## Na13K2 in No. 136, (201)-oriented surface
r²SCAN results
surface energy per unit area: 0.21 J/m^2